DFT results

Task: estimate the MACE-MPA-0+D3(BJ) (machine-learned potential) result for SnTi2PbO6 in P4/mmm.
Answer: formation energy from the elements -2.5 eV atom⁻¹

Task: estimate the rev-vdW-DF2 result for MoWP2I2 in P-6m2.
Answer: formation energy from the elements 0.1 eV atom⁻¹

Task: estimate the DFT (LDA) result for LiBSe2 in P3m1.
Answer: formation energy from the elements -0.3 eV atom⁻¹

Task: estimate the DFT-PBEsol result for Mo3C in Pnma.
Answer: formation energy from the elements 0.0 eV atom⁻¹

Q: What does DFT-PBE give for NbTaAl2O8 in Cm?
A: The formation energy from the elements is -2.9 eV atom⁻¹.

Q: What does DFT (r2SCAN) give for NbTa2N3 in P-62m?
A: The formation energy from the elements is -1.4 eV atom⁻¹.

Task: estimate the PBE+U result for GdTaO4 in P2/c.
Answer: formation energy from the elements -3.7 eV atom⁻¹

Q: What does DFT (r2SCAN) give for Hf2ZrSiO8 in Pmm2 (remark: doubtful: it includes the strain energy of another functional's geometry)?
A: The formation energy from the elements is -3.3 eV atom⁻¹.

Q: What does AM05 give for indium monotelluride in Pnnm (remark: doubtful: it relaxed to a cell whose proportions differ from the given one's by over 8%)?
A: The formation energy from the elements is -0.3 eV atom⁻¹.
As measured, InTe (I4/mcm) has a formation enthalpy of -17.2 kcal/mol (298 K).

Q: What does SCAN give for TiHfC in R3m (remark: doubtful: it includes the strain energy of another functional's geometry)?
A: The formation energy from the elements is -0.7 eV atom⁻¹.

Q: What does DFT-PBEsol give for Mn2V in P-3m1?
A: The formation energy from the elements is 0.1 eV atom⁻¹.

Task: estimate the DFT-PBEsol result for CuLaNb2O7 in I-4m2.
Answer: formation energy from the elements -2.6 eV atom⁻¹

Task: estimate the PET-OMAD-S (machine-learned potential) result for TiZrHfN3 in P3m1.
Answer: formation energy from the elements -1.9 eV atom⁻¹

Q: What does PET-OMat-S (machine-learned potential) give for GeSiS4 in I-4?
A: The formation energy from the elements is -0.5 eV atom⁻¹.

Q: What does SCAN give for ZrTiSr2O6 in P4/mmm (remark: doubtful: it includes the strain energy of another functional's geometry)?
A: The formation energy from the elements is -3.6 eV atom⁻¹.

Task: estimate the DFT-PBEsol result for RhCuAl in P3m1.
Answer: formation energy from the elements -0.3 eV atom⁻¹